First-principles data

Q: What does r2SCAN+rVV10 give for the etch step *AlF + HF(g) → *AlF-F + H (on 1 O) (HF splitting its H-F bond; once the site has reacted with 1 HF) on amorphous-phase Al2O3 with a clean, unfunctionalized surface (at a site with one Al that starts bonded to F at 1.66, O at 1.71, O at 1.79 and O at 1.83 Å, 1.11 nm² cell) (remark: one patch of a glass that a learned potential made)?
A: The newly formed Al–F bond distance in the product state is 1.75 angstrom.